{"formula": "PtIn6Ge2O9", "sg": "Fm-3m", "xc": "r²SCAN", "bandgap (r2SCAN, SOC not included) [eV]": 2.02}